Calculated properties

* Cu2Mg2Hg3CdGa2Te10 (C2), (101) slab: r2SCAN+rVV10 surface formation energy 0.4 J m-2
* Pd12P2H5 (Pmm2): DFT-r2SCAN bulk modulus K 174 GPa
* BeTiBO4 (Aea2): r2SCAN+U calculated density 3.47 g/cm³
* sulvanite-type Cu3VTe4, temperature: 300, mass of: V, mass: 180.9: Boltzmann equation in r2SCAN, with V's mass set to 180.9 wave-like tunneling fraction of the lattice thermal conductivity at 300 K from the Boltzmann transport equation in r2SCAN with the mass of one element altered 0.82 %, relative weight of four-phonon processes in the scattering of heat-conducting phonons at 300 K after changing the mass of one atomic species (r2SCAN Boltzmann transport) 9.0 %, mean free path above which phonons carry half of the heat at 300 K (Boltzmann transport equation, r²SCAN, altered mass for one element) 107.9 nm, κph,a (300 K, r2SCAN BTE, modified mass for one atomic species) 5.81 W/m-K, b-axis lattice thermal conductivity at 300 K (BTE, r2SCAN) with the atomic mass of one element changed 5.81 W/m-K, phonon thermal conductivity in the c direction at 300 K from the BTE with r2SCAN force constants and one element assigned a different mass 5.81 W/m-K
* BaAg8 intermetallic (Cmcm): DFT-r2SCAN lowest optic-mode frequency ω_opt,min 28 cm-1, highest Γ-point phonon frequency without LO–TO splitting 192 cm-1, frequency ω for in-phase motion of barium and its periodic copies 56 cm-1
* Mg6AgZn3 intermetallic (P63mc), compare: mixture: RPBE GGA-RPBE energy gap 0.00 eV
* SiC (Pbca): DFT-r2SCAN E_form -0.2 eV atom⁻¹ [measured: SiC (phase not stated): formation enthalpy = -65.3 kJ/mol (298 K)]
* thortveitite (Sc2Si2O7) (C2/m), (111) slab: DFT-r2SCAN surface formation energy 1.2 J m-2
* wurtzite CdTe (P63mc), temperature: 300: DFT-r2SCAN r2SCAN BTE lattice thermal conductivity along c at 300 K 5.09 W/m-K [measured: CdTe (F-43m): thermal conductivity = 6.2 W/(m K)]
* TiIrSbO6 (P42nm): r2SCAN, at 300 K with vibrations r2SCAN volume at 300 K including vibrational effects 11.13 A^3/atom
* In2SiTe (I-42d): r2SCAN+rVV10 bulk modulus K 48 GPa
* Na6Cu3MnTi2O12 (C2/m): r2SCAN+U calculated density 4.43 g/cm³